Calculated properties

At the r2SCAN level, carbon substituting for oxygen in cubic antiperovskite Ca3GeO (#221) (25% C) shows a lattice constant a of 4.764 Å, a mean distance from the doped site to its 6 nearest neighbours of 2.397 Å and a change in volume per atom of 3.829 %.
At the r2SCAN level, orthorhombic ordered InP0.25As0.75 (#31) shows a lattice constant a of 4.285 Å, a lattice constant b of 17.14 Å and a lattice constant c of 6.049 Å.
At the r2SCAN level, magnesium substituting for calcium (site 1 of 2) in rhombohedral NaCa2AgBr6 (#146) (1 in 6) shows a lattice constant a of 7.228 Å, a lattice constant c of 19.72 Å, a mean distance from the doped site to its 6 nearest neighbours of 2.709 Å and a change in volume per atom of -2.262 %.
At the r2SCAN level, orthorhombic Hf2TiGeO8 (#65) shows a lattice constant a of 6.542 Å, a lattice constant b of 6.634 Å and a lattice constant c of 6.169 Å.
According to r2SCAN+D3(BJ), Ga substituting for Sn (site 4 of 4) in Sn4GeS4Se6 (P1) (1 in 8) has a lattice constant a of 3.668 Å, a lattice constant b of 8.908 Å, a lattice constant c of 11.49 Å, a mean distance from the doped site to its 6 nearest neighbours of 2.580 Å and a change in volume per atom of -1.744 %.
According to r2SCAN, silicon substituting for carbon (next to 6 Ti) in trigonal HfTiGaC (#164) (1 in 8) has a lattice constant a of 3.233 Å, a lattice constant c of 13.64 Å, a mean distance from the doped site to its 6 nearest neighbours of 2.362 Å and a change in volume per atom of 3.166 %.
At the r2SCAN level, tetragonal YHf2Rh3 (#123) shows a lattice constant a of 3.243 Å and a lattice constant c of 10.44 Å.
At the r2SCAN level, LaAs5 (P21/m) shows a lattice constant a of 4.906 Å, a lattice constant b of 10.42 Å and a lattice constant c of 6.023 Å.
At the r2SCAN level, mercury substituting for aluminum in cubic Y3AlC (#221) (1 in 8) shows a lattice constant a of 4.889 Å, a mean distance from the doped site to its 12 nearest neighbours of 3.457 Å and a change in volume per atom of 0.088 %.
According to r2SCAN, gold substituting for silver in orthorhombic IrAg2Zn8 (#71) (1 in 8) has a lattice constant a of 4.186 Å, a lattice constant b of 6.858 Å, a lattice constant c of 11.43 Å, a mean distance from the doped site to its 10 nearest neighbours of 2.672 Å and a change in volume per atom of 0.354 %.
According to r2SCAN, Co substituting for Ni in Ru3NiAl4 (Pmmm) (25% Co) has a lattice constant a of 2.999 Å, a lattice constant b of 4.144 Å, a lattice constant c of 8.303 Å, a mean distance from the doped site to its 14 nearest neighbours of 2.702 Å and a change in volume per atom of -0.131 %.
According to r2SCAN, hexagonal Ti3Ni2Au3 (#189) has a lattice constant a of 6.777 Å and a lattice constant c of 3.054 Å.
At the r2SCAN level, lead substituting for indium (site 1 of 8) in monoclinic ordered InP0.25As0.375Sb0.375 (#8) (1 in 24) shows a lattice constant a of 7.639 Å, a lattice constant b of 4.412 Å, a lattice constant c of 29.06 Å, a mean distance from the doped site to its 4 nearest neighbours of 2.860 Å and a change in volume per atom of 0.840 %.
According to r2SCAN, Au substituting for Al (15-fold site) in Fe3Al2Si3 (P-1) (1 in 8) has a lattice constant a of 4.565 Å, a lattice constant b of 6.276 Å, a lattice constant c of 7.476 Å, a mean distance from the doped site to its 15 nearest neighbours of 2.800 Å and a change in volume per atom of 1.189 %.
According to r2SCAN, Ni substituting for Ag (site 1 of 3) in PdAu2Ag5 (Pbam) (10% Ni) has a lattice constant a of 5.728 Å, a lattice constant b of 11.48 Å, a lattice constant c of 4.028 Å, a mean distance from the doped site to its 12 nearest neighbours of 2.820 Å and a change in volume per atom of -2.489 %.
According to r2SCAN, strontium substituting for yttrium in tetragonal YFeC (#131) (1 in 8) has a lattice constant a of 3.700 Å, a lattice constant c of 7.090 Å, a mean distance from the doped site to its 4 nearest neighbours of 2.656 Å and a change in volume per atom of 2.907 %.